La3PdPt3Ga4 (space group #44) / HSE06 / density of states within about 0.4 eV of the Fermi level 0.560 states/eV per atom / energy of mixing from La3Pd4Ga4 and La3Pt4Ga4 in the Immm structure -16.08 meV/atom
YScInN3 (space group #59), Sn_{In}, sublattice concentration 1/8 / r2SCAN+rVV10 / substitution energy 1.21 eV
NiV2Se6 (space group #12), S_{Se} (site 2 of 3), sublattice concentration 1/18 / r2SCAN+D3(BJ) / density of states within about 0.4 eV of the Fermi level 0.297 states/eV per atom
KNCO (space group R3m), (11-20) surface, 12.5 Å film / BLYP / surface energy 0.19 J/m2
Ba2Ag4Zn3Ga (space group #115), V_{Ag}^{0} (site 1 of 3), 30 atoms per supercell / r2SCAN / density of states within about 0.4 eV of the Fermi level 0.520 states/eV per atom
AuAlS2 (space group P42/m), neutral Al vacancy, 32-atom cell, from the pure elements / PET-OMat-S+D3(BJ) (machine-learned potential) / formation energy 5.47 eV
NbFeGe (space group #62), (001) slab, 10.5 Å thick film / r2SCAN / surface energy 1.58 J/m2
LiAg3Br4 (space group #121), V_{Li}^{0}, 32-atom supercell, referenced to the pure elements / r2SCAN-L / formation energy 3.47 eV
Mn2SSe2 (space group #166) / HSE06 / calculated band gap 0.00 eV
ScPbIO6 (space group #149), (11-20) slab, 8.1 Å thick film / HSEsol / ionization potential 8.06 eV
TiRuO3 (space group #148), V_{O}^{0}, 40-atom supercell, referenced to the pure elements / r2SCAN+D3(BJ)-ATM / formation energy 4.13 eV
YTaN2 (space group #62) / r2SCAN / formation energy -1.64 eV/atom
HgZnSe2 (space group #33) / BLYP+D3 (remark: doubtful: the gap is so narrow that the bands may be inverted) / electron effective mass 0.02 m_e
TaMoSSe3 (space group #156) / rVV10 / density of states within about 0.4 eV of the Fermi level 0.375 states/eV per atom
RbKMgCl4 (space group #107), Sb_{Mg}, sublattice concentration 1/5 / HSE06 / calculated widest gap near the Fermi level 1.985 eV / calculated gap between filled and empty levels 1.940 eV / net spin moment of the cell 1 μB / largest spin moment on one atom 0.401 μB
Sc4Ag2ZnGa (space group #166), (11-20) slab, 7.1 Å thick film / PBEsol / density of states within about 0.2 eV of the Fermi level 1.042 states/eV per atom
Li2BaSiTe4 (space group #121), (100) slab, 3.7 Å thick film / PET-MAD-S 1.6 (machine-learned potential) / surface energy 0.34 J/m2
V3MoRu12 (space group #44) / PET-OMAD-S (machine-learned potential) / volume 13.3 Å³/atom
HfZr4In (space group #10) / r2SCAN+SOC / volume 22.6 Å³/atom
Mg2PdAu8 (space group #12), (001) slab, 18.6 Å thick film / SOGGA (remark: doubtful: it includes the strain energy of another functional's geometry) / surface energy 1.41 J/m2
HgZn2S2Te (space group #156) / Stillinger-Weber (force field) / bulk modulus 91 GPa
ZrNb3C3 (space group #160) / HSE06 / density of states within about 0.4 eV of the Fermi level 0.451 states/eV per atom
ThRh2B2C (space group #139), (100) slab, 5.8 Å thick film / PBEsol / density of states within about 0.2 eV of the Fermi level 0.576 states/eV per atom
InSn (space group #141), (110) slab, 6.9 Å thick film / HSE06 (remark: doubtful: it includes the strain energy of another functional's geometry) / surface energy 0.30 J/m2